First-principles data

Mn on La's site in hexagonal La2O3 (P-3m1) (charge +1, spin 3/2, about Cs symmetry) was studied in DD-PBE0 on HSE06 geometries (remark: this charge is never the stable one), where its integrated spin density summed over all La sites equals 0.03 electrons, its integrated spin density summed over all Mn sites equals 2.78 electrons and its integrated spin density summed over all O sites equals 0.19 electrons.